Crystal	Case	Method	Valence angle ∠(B–H–Si) [degrees]
cubic BAs	silicon–hydrogen defect pair (Si_As–H_i), charge 0, Cs symmetry, atom: the defect's H, with 1 B and 1 Si as neighbours	DFT (r2SCAN)	144